## zinc-blende carborundum, substitutional Sr impurity at the Si site, net charge: +2, number of unpaired electrons: 2
HSE06 (partly with r2SCAN force constants) + T-matrix results
remark: not checked against measurements; the defect's scattering is probably a little low; a weak resonance can come from the cell's size; leaves out scattering by the defect's spin or reorientation; from a small supercell, whose images affect the defect strongly
phonon-scattering resonance frequency f_res: 2.9 THz

## diamond (carbon), substitutional O dopant, defect charge -1, spin magnetic moment 1 μ_B
HSE06 (partly with r2SCAN force constants) + T-matrix results
remark: not checked against measurements; leaves out scattering by the defect's spin or reorientation; rough, as its spin state depends on the k-points
phonon-scattering resonance frequency f_res: 9.7 THz